Within HSE06@PBE, WMoSe2Te2 (#187) (+2.4% (0001) biaxial strain) (remark: doubtful: the step to a band edge, which was taken from another method's bands, may not hold here) is found to have a calculated energy gap of 0.71 eV.
La3Si2N3O4 (#71) was studied in optB88-vdW, where its calculated energy gap equals 1.08 eV.
ScAlO3 (#161) (at 2 GPa) was studied in AM05, where its calculated energy gap equals 4.79 eV.
Ca2FeH6 (Fm-3m) was studied in GW (G0W0@PBE), where its calculated energy gap equals 2.69 eV.